First-principles data

At the DFT-PBEsol level, Ba<sub>2</sub>GeTe<sub>2</sub>F<sub>2</sub> in P-4m2 shows a formation energy of -2.15 eV per atom.

According to DFT-PBEsol, AlGa3GeSb2Te in Cm has a formation energy of -0.13 eV per atom.

According to DFT-PBEsol, Sr<sub>2</sub>ZnSbBi in Cmc2<sub>1</sub> has a formation energy of -0.77 eV per atom.

At the SevenNet-l3i5+D3(BJ) (machine-learned potential) level, Zn<sub>2</sub>La<sub>4</sub>SrBaO<sub>10</sub> in I422 shows a formation energy of -2.90 eV per atom.

According to DFT (r2SCAN), CdHgMgS<sub>3</sub> in Imm2 has a formation energy of -0.90 eV per atom.

At the DFT (r2SCAN) level, Bi2O2S in C2/c shows a formation energy of -0.95 eV per atom.

According to SevenNet-l3i5 (machine-learned potential), InAgTi<sub>3</sub>Zr<sub>3</sub> in R3 has a formation energy of -0.09 eV per atom.

According to DFT-PBEsol, Ru<sub>4</sub>FeMnHf<sub>2</sub> in I4/mmm has a formation energy of -0.25 eV per atom.

According to DFT-PBEsol, CO<sub>2</sub> in Cc has a formation energy of -0.95 eV per atom.

According to hybrid DFT (HSE06), GaSi<sub>5</sub> in P-3m1 (remark: doubtful: it includes the strain energy of another functional's geometry) has a formation energy of 0.59 eV per atom.

According to r2SCAN+rVV10, Ni<sub>4</sub>LiSb in F-43m has a formation energy of -0.05 eV per atom.

At the PET-OMat-S (machine-learned potential) level, GaAuYLi in F-43m shows a formation energy of -0.58 eV per atom.

At the r2SCAN+D3(BJ)-ATM+SOC level, Bi<sub>2</sub>ZnCaBa in Cmc2<sub>1</sub> (remark: doubtful: it includes the strain energy of another functional's geometry) shows a formation energy of -0.87 eV per atom.

At the r2SCAN+SOC level, Sn<sub>2</sub>Pd<sub>2</sub>Ba in C2/m (remark: doubtful: it includes the strain energy of another functional's geometry) shows a formation energy of -0.75 eV per atom.

At the MS2 level, AlGa<sub>2</sub>In<sub>2</sub>Sb<sub>5</sub> in R3m (remark: doubtful: it includes the strain energy of another functional's geometry) shows a formation energy of -0.10 eV per atom.

At the r2SCAN+rVV10 level, InB<sub>4</sub>PSb<sub>2</sub>As<sub>2</sub> in P1 shows a formation energy of 0.16 eV per atom.

At the DFT-PBEsol level, Hg<sub>2</sub>Cd<sub>3</sub>Se<sub>2</sub>Te<sub>3</sub> in R3m shows a formation energy of -0.34 eV per atom.

According to MACE-MPA-0 (machine-learned potential), ScZrTi2Sb2 in I4mm has a formation energy of -0.67 eV per atom.

At the hybrid DFT (HSE06) level, MnPd<sub>5</sub> in Cmmm shows a formation energy of -0.39 eV per atom.

At the DFT-PBEsol level, Ti<sub>2</sub>VSiC<sub>4</sub> in P3m1 shows a formation energy of -0.05 eV per atom.

According to r2SCAN+D3(BJ)-ATM+SOC, IrCdRbBr<sub>4</sub>Cl<sub>2</sub> in C2 has a formation energy of -1.20 eV per atom.

According to PET-OMat-S (machine-learned potential), HfTa2CN2 in Immm has a formation energy of -1.12 eV per atom.

At the MACE-MPA-0 (machine-learned potential) level, In<sub>3</sub>Cd<sub>3</sub>P<sub>3</sub>Se<sub>2</sub>S in Cm shows a formation energy of -0.42 eV per atom.

According to vdW-DF3-opt2, Na4H4TeS3 in P1 (remark: doubtful: it includes the strain energy of another functional's geometry) has a formation energy of -0.54 eV per atom.